Q: What does HSE06 give for ZrW2MoN2 in P4mm?
A: The stiffness matrix element C33 is 329.4 GPa, the stiffness matrix element C44 is 105.8 GPa and the VRH Poisson's ratio is 0.364.

Q: What does PBEsol give for Te_{S} in CsYbS2 in R-3m (1 in 14) (remark: 4f levels left out)?
A: The calculated width of the largest electronic gap close to EF is 1.785 eV and the calculated E_LUMO − E_HOMO is 1.785 eV.